Simulation summary

Task: estimate the SevenNet-0 (machine-learned potential) result for NiPd$_2$Ag$_2$ (P2/m).
Answer: volume 15.5 Å³ per atom